{"formula": "rhombohedral elemental antimony", "sg": "R-3m", "xc": "r2SCAN+rVV10", "r.m.s. amplitude of thermal vibration of Sb along the c-axis at T = 298 K [Å]": 0.113, "298 K rms displacement ⟨u_⊥c²⟩^(1/2) of antimony atoms [Å]": 0.103}
{"formula": "AgRb2Br3", "sg": "Pnma", "xc": "r2SCAN+rVV10", "square root of the a-axis mean-square displacement of Br at 298 K [Å]": 0.168, "Br rms displacement from equilibrium along b, ⟨u_b²⟩^(1/2), at 298 K [Å]": 0.165, "r.m.s. amplitude of thermal vibration of Br along the c-axis at T = 298 K [Å]": 0.168}
{"formula": "RhSrTeO6", "sg": "P-31c", "xc": "r²SCAN", "r.m.s. amplitude of thermal vibration of O along the c-axis at T = 298 K [Å]": 0.096, "298 K rms displacement ⟨u_⊥c²⟩^(1/2) of oxygen atoms [Å]": 0.088}
{"formula": "cotunnite HfO2", "sg": "Pnma", "xc": "r²SCAN", "square root of the a-axis mean-square displacement of Hf at 298 K [Å]": 0.053, "Hf rms displacement from equilibrium along b, ⟨u_b²⟩^(1/2), at 298 K [Å]": 0.055, "r.m.s. amplitude of thermal vibration of Hf along the c-axis at T = 298 K [Å]": 0.054, "square root of the a-axis mean-square displacement of O at 298 K [Å]": 0.067, "O rms displacement from equilibrium along b, ⟨u_b²⟩^(1/2), at 298 K [Å]": 0.072, "r.m.s. amplitude of thermal vibration of O along the c-axis at T = 298 K [Å]": 0.066}
{"formula": "TaGaBa4O8", "sg": "Cmmm", "xc": "r²SCAN", "square root of the a-axis mean-square displacement of Ta at 298 K [Å]": 0.059, "Ta rms displacement from equilibrium along b, ⟨u_b²⟩^(1/2), at 298 K [Å]": 0.062, "r.m.s. amplitude of thermal vibration of Ta along the c-axis at T = 298 K [Å]": 0.059, "square root of the a-axis mean-square displacement of O at 298 K [Å]": 0.091, "O rms displacement from equilibrium along b, ⟨u_b²⟩^(1/2), at 298 K [Å]": 0.084, "r.m.s. amplitude of thermal vibration of O along the c-axis at T = 298 K [Å]": 0.090}
{"formula": "InSbS", "sg": "C2/m", "xc": "r2SCAN+rVV10", "square root of the a-axis mean-square displacement of S at 298 K [Å]": 0.143, "S rms displacement from equilibrium along b, ⟨u_b²⟩^(1/2), at 298 K [Å]": 0.117, "r.m.s. amplitude of thermal vibration of S along the c-axis at T = 298 K [Å]": 0.141}
{"formula": "Pt5Ca", "sg": "P6/mmm", "xc": "r²SCAN", "r.m.s. amplitude of thermal vibration of Ca along the c-axis at T = 298 K [Å]": 0.179, "298 K rms displacement ⟨u_⊥c²⟩^(1/2) of calcium atoms [Å]": 0.097, "r.m.s. amplitude of thermal vibration of Pt along the c-axis at T = 298 K [Å]": 0.064, "298 K rms displacement ⟨u_⊥c²⟩^(1/2) of platinum atoms [Å]": 0.083}
{"formula": "NiFeO5P", "sg": "Pnma", "xc": "r2SCAN+U", "square root of the a-axis mean-square displacement of Ni at 298 K [Å]": 0.075, "Ni rms displacement from equilibrium along b, ⟨u_b²⟩^(1/2), at 298 K [Å]": 0.065, "r.m.s. amplitude of thermal vibration of Ni along the c-axis at T = 298 K [Å]": 0.067, "square root of the a-axis mean-square displacement of Fe at 298 K [Å]": 0.068, "Fe rms displacement from equilibrium along b, ⟨u_b²⟩^(1/2), at 298 K [Å]": 0.062, "r.m.s. amplitude of thermal vibration of Fe along the c-axis at T = 298 K [Å]": 0.080}
{"formula": "ZrLaSbO6", "sg": "P312", "xc": "r²SCAN", "r.m.s. amplitude of thermal vibration of La along the c-axis at T = 298 K [Å]": 0.069, "298 K rms displacement ⟨u_⊥c²⟩^(1/2) of lanthanum atoms [Å]": 0.088, "r.m.s. amplitude of thermal vibration of Zr along the c-axis at T = 298 K [Å]": 0.088, "298 K rms displacement ⟨u_⊥c²⟩^(1/2) of zirconium atoms [Å]": 0.064, "r.m.s. amplitude of thermal vibration of Sb along the c-axis at T = 298 K [Å]": 0.074, "298 K rms displacement ⟨u_⊥c²⟩^(1/2) of antimony atoms [Å]": 0.060}
{"formula": "α-hafnium oxyphosphate", "xc": "r²SCAN", "square root of the a-axis mean-square displacement of O at 298 K [Å]": 0.093, "O rms displacement from equilibrium along b, ⟨u_b²⟩^(1/2), at 298 K [Å]": 0.095, "r.m.s. amplitude of thermal vibration of O along the c-axis at T = 298 K [Å]": 0.088}
{"formula": "PtYGe", "sg": "Pnma", "xc": "r²SCAN", "square root of the a-axis mean-square displacement of Y at 298 K [Å]": 0.075, "Y rms displacement from equilibrium along b, ⟨u_b²⟩^(1/2), at 298 K [Å]": 0.082, "r.m.s. amplitude of thermal vibration of Y along the c-axis at T = 298 K [Å]": 0.077, "square root of the a-axis mean-square displacement of Pt at 298 K [Å]": 0.087, "Pt rms displacement from equilibrium along b, ⟨u_b²⟩^(1/2), at 298 K [Å]": 0.074, "r.m.s. amplitude of thermal vibration of Pt along the c-axis at T = 298 K [Å]": 0.074}
{"formula": "FeK2F5", "sg": "Pnma", "xc": "r2SCAN+U", "square root of the a-axis mean-square displacement of K at 298 K [Å]": 0.145, "K rms displacement from equilibrium along b, ⟨u_b²⟩^(1/2), at 298 K [Å]": 0.132, "r.m.s. amplitude of thermal vibration of K along the c-axis at T = 298 K [Å]": 0.130, "square root of the a-axis mean-square displacement of Fe at 298 K [Å]": 0.098, "Fe rms displacement from equilibrium along b, ⟨u_b²⟩^(1/2), at 298 K [Å]": 0.088, "r.m.s. amplitude of thermal vibration of Fe along the c-axis at T = 298 K [Å]": 0.092}